Calculated properties

ordered Mg0.25Cd0.75O in P3m1, ε_[0001] = -1%, uniaxial by HSE06@PBE → calculated band gap 1.45 eV